DFT results

At the r2SCAN meta-GGA level, PdSc6Se3S2 in C2/m shows an absorptive part of the interband relative permittivity at 0.5 eV of 66, an absorptive part of the interband relative permittivity at 0.75 eV of 31, an absorptive part of the interband relative permittivity at 1 eV of 30, an absorptive part of the interband relative permittivity at 1.25 eV of 18, an absorptive part of the interband relative permittivity at 1.5 eV of 11 and an absorptive part of the interband relative permittivity at 2 eV of 6.9.